First-principles data

TaVO5 (space group P21/m) was studied in DFT (r2SCAN), where its shortest distance between two atoms equals 1.600 Å.

Within DFT-PBE, NiAl5 (space group C2/m) is found to have a shortest distance between two atoms of 2.624 Å.

HfTiO4 (space group Pc) was studied in DFT-PBE, where its shortest distance between two atoms equals 1.841 Å.

NiAl2 (space group C2/m) was studied in DFT-PBEsol, where its shortest distance between two atoms equals 2.465 Å.

Within DFT-PBE, CoFe (space group P21/m) is found to have a shortest distance between two atoms of 2.431 Å.

ordered Zr0.5Ti0.5Si0.5Ge0.5 (space group P21/m) was studied in DFT-PBEsol, where its shortest distance between two atoms equals 2.404 Å.

Within DFT-PBEsol, RuCoGeSi (space group P21) is found to have a shortest distance between two atoms of 2.341 Å.

Within DFT-PBE, Ga6PAs5 (space group Cm) is found to have a shortest distance between two atoms of 2.404 Å.

Pd2Au3 (space group C2/m) was studied in DFT-PBEsol, where its shortest distance between two atoms equals 2.794 Å.

Within DFT-PBE, W2MoSi6 (space group C2/m) is found to have a shortest distance between two atoms of 2.600 Å.

The (100) surface of Hf2GaSi (space group Pmn21) (3.7 Å film) was studied in DFT-PBEsol (remark: doubtful), where its shortest distance between two atoms equals 2.561 Å.

RuNiGe2 (space group P21) was studied in DFT-PBE, where its shortest distance between two atoms equals 2.432 Å.